Crystal, Case, Method, Remark, Result
α-cristobalite SiO2(101) terminated by 4.9 non-geminal single silanol groups per nm², "reaction O-La(iPrCp)2* + O3 → O-La(iPrCp)(iPrCpO3)* (oxidant's insertion; following O-H* + La(iPrCp)3 → O-La(iPrCp)2* + iPrCpH; the grafted La is bonded to two O and two OH of the surface), 1.63 nm² cell", transition-state theory on HSE06-D3(BJ)//r2SCAN+rVV10, not checked against measurements; a barrierless path may exist; a higher saddle may lie on the way; its electronic state is in doubt; one determinant describes ozone poorly; the reference surface relaxed to a lower form, log10 of the reaction rate per free site in s⁻¹ from the gas at 1 Torr and 100 °C -4.6; log10 of the reaction rate per free site in s⁻¹ from the gas at 1 Torr and 200 °C -3.4; log10 of the reaction rate per free site in s⁻¹ from the gas at 1 Torr and 300 °C -2.5; log10 of the reaction rate per free site in s⁻¹ from the gas at 1 Torr and 400 °C -1.9
hydrogen-passivated germanium (111) surface, "reaction SnCl2(g) + H* → SnHCl2* (insertion in a surface bond) at a surface Ge atom, 1.25 nm² cell", transition-state theory on r2SCAN+rVV10, not checked against measurements, log10 of the reaction rate per free site in s⁻¹ from the gas at 1 Torr and 300 °C -5.8; log10 of the reaction rate per free site in s⁻¹ from the gas at 1 Torr and 400 °C -4.7; log10 of the reaction rate per free site in s⁻¹ from the gas at 1 Torr and 500 °C -3.9; log10 k_ads→TS (k in s⁻¹) at 300 °C 1.1; log10 k_ads→TS (k in s⁻¹) at 400 °C 2.8; log10 k_ads→TS (k in s⁻¹) at 500 °C 4.0